First-principles data

We ran PBEsol on rescaled r2SCAN geometries on a free-standing (110) slab, 3.03 nm thick, of Cu (copper) in No. 225 (conduction along [1-10] at 300 K, 24 atomic planes thick) (remark: not checked against measurements) and found that its width-normalized ballistic conductance at ΔEF = -0.2 eV is 45.5 G₀/nm, its width-normalized ballistic conductance at ΔEF = -0.1 eV is 45.3 G₀/nm, its width-normalized ballistic conductance at ΔEF = +0.1 eV is 45.1 G₀/nm and its width-normalized ballistic conductance at ΔEF = +0.2 eV is 45.6 G₀/nm.